First-principles data

r2SCAN+U gives Ga$_2$AlVO$_6$ in #15 (at 300 K) a cubic forces at classical thermal displacements percent of harmonic of 14, a four phonon percent of heat carrying phonons scattering of 2 and a tunnelling percent of conductivity of 1.